First-principles data

Compound; Symmetry; System; Theory; Remark; Result
β-Si3N4(0001) surface with 6.0 NH2 and 6.0 NH groups per nm²; -; "etch step (*N)SiF3 + H2O(g) + H2O(g) → *NH + H2O(g) + SiF3(OH)(g) (H2O breaking the last Si-N back bond, with a second H2O as the proton's relay; once the site has reacted with 2 HF; the site also has a dative bond), 1.50 nm² cell"; transition-state theory on RPBE//r2SCAN+rVV10; "r2SCAN+rVV10 missed its lab check on barriers; a higher saddle may lie on the way; other bonds change too; the reference surface relaxed to a lower form"; "log10 of the rate constant (s⁻¹) from the adsorbed state at 25 °C -10.5; log10 of the rate constant (s⁻¹) from the adsorbed state at 250 °C -1.7"
the gas-phase reaction Pd(allyl)(hfac) → Pd(hfac) + allyl; -; hfac: hexafluoroacetylacetonato; ωB97M-V//PBE0-D3(BJ); "not checked against measurements; unsure, as CCSD(T) disagrees"; "bond-breaking enthalpy at 298 K 277.7 kJ/mol; reaction Gibbs free energy at 298 K and 1 bar 219 kJ/mol; reaction Gibbs free energy at 500 K and 1 bar 178 kJ/mol; reaction Gibbs free energy at 700 K and 1 bar 137 kJ/mol"
non-crystalline sp² BN; -; one H2 molecule, at one cell's bottleneck, centred 1.6 Å from the nearest atom of the undisturbed glass, closest contact H to N 1.50 Å, at the transition state; r2SCAN+rVV10; "the glass is a bond-switching model; for the intact gas, which may also react with the glass; the gas reacts beyond the saddle"; "sum of the net Bader charges of the molecule's atoms 0.00 e; internuclear distance of the molecule's bond 0.774 Å; maximum host-atom displacement 0.26 Å; glass deformation energy E_def 0.61 eV"
gaseous C3F8; -; name: octafluoropropane; B2GP-PLYP-D3(BJ)//ωB97X-D3(BJ); -; "VIE 13.52 eV; IP_ad 12.30 eV"
non-polar orthorhombic (Pbcn) HfO2 with La on 6.25% of the cation sites and compensating vacancies on 1.56% of the O sites, with the dopants filling adjacent cation planes in turn, normal to the polar phase's c axis; -; stress-free, Hf30La2O63 cell; r2SCAN; not checked against measurements; relative energy (polar Pca2_1 phase = 0) 20.9 meV per formula unit
amorphous gallium zinc oxide with an atomic Ga:Zn ratio of 1:2; -; "Ga atom (bonded to 4 O; 3.61 Å from the defect) at interstitial H (charge -1; as a hydroxyl; nearest metals Zn at 2.5 Å, Zn at 2.7 Å, Zn at 2.8 Å, Ga at 2.9 Å and Ga at 3.0 Å)"; r2SCAN; "such values missed their lab check; a learned potential made the glass; it may ionize in a larger cell; metals trap two of the electrons, and in HSE06 such forms are almost never as stable as charge +1"; "gallium-71 quadrupolar coupling C_Q 31.1 MHz; electric-field-gradient (EFG) asymmetry η 0.73"
TiO2:Y,H (rutile, 2 Y_Ti + 2 H_i in 8 f.u.); -; lowest arrangement found, stress-free, space group Ima2, the ideal rutile cell's axes a ≤ b, single domain at 0 K and fixed strain; r2SCAN+rVV10 with PBEsol's Born charges and ε∞; "this method missed its lab check; undoped rutile TiO2 comes out much too soft"; "Tr(ε_static)/3 46.2; static κ along the a axis 40.9; static relative permittivity along the b axis 40.9; c-axis static κ 56.8"
one Pt atom on a free-standing octahedral (1T) PtS2 monolayer missing one S atom from its upper face; -; -; r2SCAN+rVV10; this method missed its lab check; "−ΔE_ads at the most stable site, relative to the free atom 5.95 eV; transition-state energy relative to the isolated atom, for passage through the sheet -2.10 eV; lowest-energy-site energy with respect to bulk platinum 0.16 eV; saddle-point energy for Pt permeation through the sheet, relative to bulk Pt 4.01 eV; energy at the global minimum site vs. adatom on the pristine sheet -2.42 eV; relative energy of the pass-through transition state (zero: adatom on pristine sheet) 1.42 eV"
gas-phase dissociative electron attachment e⁻ + InMe(OSiH3) → InMe + SiH3O⁻; -; -; B2GP-PLYP-D3(BJ)//ωB97X-D3(BJ); not checked against measurements; Eth (thermochemical, 0 K) -0.39 eV
HfO2(-111) (monoclinic, hydroxylated, 2.3 terminal OH nm⁻² + 2.3 bridging OH nm⁻²); -; "surface Hf atom (bonded to 6 O, and to N of the adsorbate; 1.8 Å below the adsorbate-free surface's top heavy atom) beside the adsorbed product of the step O-Hf(NMe2)3* → O-HfH(NMe2)2* + MeN=CH2 (earlier: Hf(NMe2)4 binds at O-H and loses NMe2 as HNMe2), coverage 0.76 per nm²"; PBEsol ΔSCF on r2SCAN+rVV10 geometries; "its lab check passed, but had no case like this; the product may have lower forms; less sure for a transition metal in a compound"; Hf 4f7/2 CLS relative to the substrate component -0.03 eV
amorphous In-Ga-Zn oxide (In:Ga:Zn = 2:1:1); -; "O atom (bonded to 1 In and 2 Ga; 4.00 Å from the defect) at an O vacancy holding two H (charge 0; as two H on metals; the missing O was bonded to 3 In and 1 Zn; nearest metals In at 2.0 Å, In at 2.2 Å, In at 2.3 Å, Zn at 3.1 Å and Ga at 3.6 Å)"; LAK on r2SCAN geometries; "such values missed their lab check; a learned potential made the glass"; C_Q(¹⁷O) 5.34 MHz
Zr/1H-TaS2 free-standing monolayer with one S2 double vacancy, both S atoms of a column removed (one Zr atom); -; -; r2SCAN+rVV10 on rev-vdW-DF2 geometries; "not checked against measurements; noisy, as this method makes the sheet falsely magnetic"; barrier to cross the sheet from its landing position 2.67 eV
hydroxylated rutile SnO2(110), with 4.7 terminal OH and 4.7 bridging OH per nm²; -; "Si atom (in C3H9Si; bonded to 3 C, and to O of the surface) of the adsorbed product of the step O-H* + SiMe3(NMe2) → O-SiMe3* + HNMe2, coverage 0.78 per nm²"; r2SCAN ΔSCF on r2SCAN+rVV10 geometries; "not checked against measurements; the product may have lower forms"; "Si 2p3/2 binding energy shift with respect to Si bound to one N and 3 C in gaseous (dimethylamino)trimethylsilane -0.37 eV; initial-state part of the Si 2p3/2 shift (relative to Si bonded to N and 3 C in gaseous SiMe3(NMe2)) 0.48 eV; final-state (screening) part of the Si 2p3/2 shift (relative to Si bonded to N and 3 C in gaseous SiMe3(NMe2)) -0.85 eV"
pair of neutral Be and Ca atoms in vacuum; -; lowest electronic state found, classical scattering by the repulsive part of the potential, by centre-of-mass energy; scalar-relativistic MP2; "not checked against measurements; less sure, as one determinant describes the pair poorly"; "momentum-transfer cross section at 100 eV 1.96 Å²; momentum-transfer cross section at 300 eV 0.928 Å²; momentum-transfer cross section at 1000 eV 0.355 Å²; momentum-transfer cross section at 3000 eV 0.128 Å²"
the reaction dmbd* + O* → CH3C(CH2)C(CH2)CH2* + OH* on Ru(10-15); -; dmbd: 2,3-dimethylbutadiene; r2SCAN+rVV10//rev-vdW-DF2; the same calculation in rev-vdW-DF2 missed its lab check; activation energy Ea (reference: reactants adsorbed separately) 1.80 eV
rearrangement of adsorbed Ta(NH3)I4 to adsorbed Ta(NH2)(HI)I3 on the N-terminated (10-11) surface of ε-TaN; -; -; harmonic transition-state theory on optB88-vdW//rev-vdW-DF2; "the same calculation in rev-vdW-DF2 missed its lab check on barriers; only an estimate, as no saddle converged"; "log10 of the rate constant of the forward reaction in s⁻¹ at 200 °C -5.6; log10 of the rate constant of the forward reaction in s⁻¹ at 300 °C -2.3; log10 of the rate constant of the forward reaction in s⁻¹ at 400 °C 0.0; log10(k_rev/s⁻¹) at 300 °C 5.8"
InGaZnO4 (amorphous, quench rate = 270 K/ps); -; O atom (bonded to 2 In and 1 Ga at 1.84 to 2.29 Å), defect-free, quenched sample 6; HSE06 on r2SCAN geometries; "such values missed their lab check; a learned potential made the glass"; C_Q(¹⁷O) 6.10 MHz
HCHO adsorbed on the (131) surface of C54-phase TiSi2 with mixed Si/Ti termination (lattice parameters a < b < c); -; -; rev-vdW-DF2; -; "shortest C–Si bond length between adsorbate and surface 1.96 Å; shortest O–Ti bond length between adsorbate and surface 1.84 Å; C–H bond length in the adsorbate 1.10 Å; C–O bond length in the adsorbate 1.41 Å"
rutile GeO2; P42/mnm, tetragonal; N_{O}–V_{O}, in its lowest form at each charge; r2SCAN; not checked against measurements; "relaxation volume of the defect with charge +2, electron chemical potential at the VBM 4.6 Å^3; trace of the relaxation volume tensor for q = +2, EF at the CBM 21.1 Å^3"
one P atom in Pd(111) (substitutional site, top surface layer); -; -; r2SCAN+rVV10 on rescaled rev-vdW-DF2 geometries; the same calculation in rev-vdW-DF2 missed its lab check on pure metals; "substitutional impurity formation energy (μ_P set by gaseous PH3 minus 3/2 H2, μ_Pd by bulk solid Pd) -1.98 eV; segregation energy ΔE_seg referenced to a like site 4.5 Å beneath the surface (negative values favour this site) -0.78 eV"
Si at the Σ11 (113)[1-10] symmetric tilt grain boundary in fcc Ir; -; one solute atom per 0.86 nm²; r2SCAN; not checked against measurements; segregation energy to the free surface, referenced to a substitutional solute in bulk Ir, most favourable site on either fracture surface (negative favours segregation) -1.89 eV
HCN adsorbed on Si-terminated TaSi2(10-12); -; -; r2SCAN+rVV10//rev-vdW-DF2; the same calculation in rev-vdW-DF2 missed its lab check on binding energies; "adsorption free energy in the harmonic approximation at 200 °C and 10 Pa -0.91 eV; adsorption free energy in the harmonic approximation at 300 °C and 10 Pa -0.64 eV; adsorption free energy in the harmonic approximation at 400 °C and 10 Pa -0.38 eV"
P-doped amorphous SiO2 (PSG) with eight Si atoms for every P atom (simulation cell Si32P4O74); -; one Ar atom, at one cell's lowest site, centred 3.02 Å from the nearest atom of the undisturbed glass, closest contact Ar to O 3.16 Å, at rest; r2SCAN+rVV10; the glass is a bond-switching model; "harmonic wavenumber ν̃ of the highest-frequency guest mode in a rigid glass matrix 90 cm⁻¹; guest harm. vib. freq. (2nd highest, glass fixed) 70 cm⁻¹; harmonic wavenumber ν̃ of the 3rd highest guest mode in a rigid glass matrix 50 cm⁻¹"
In1 P1; -; V_{In}–V_{P}, charge +1, spin 1/2, about Cs symmetry, nucleus: In with 4 P at 2.53 to 2.58 Å, 2.55 Å from the atom with the most spin, mean of 2 alike; DD-PBE0 on HSE06 geometries; the isotropic part lacks core polarization; "A_iso(¹¹⁵In) -98.3 MHz; ¹¹⁵In dipolar hyperfine coupling T (A∥ = A_iso + 2T) 4.28 MHz"